DFT results

(101) surface of α-cristobalite SiO2 with a single-silanol density of 4.9 nm⁻², O atom (in C6H20Hf2N3O3; bonded to 2 Hf) of the adsorbed product of the step Hf-O-H* + Hf(NMe2)4 → Hf-O-Hf(NMe2)3* + HNMe2 (earlier: HfCl4 binds at O-H and loses Cl as HCl, then H2O replaces the grafted group's Cl with OH, releasing HCl (three times)), adsorbed at an areal density of 0.61/nm²
functional: PBEsol ΔSCF on r²SCAN+rVV10 geometries
remark: its lab check passed, but had no case like this; the product may have lower forms
O 1s core-electron binding energy (CEBE) from the adsorbate-free substrate's vacuum level on a scale anchored to one measured line: 535.64 eV
XPS chemical shift of O 1s from the substrate component: -2.30 eV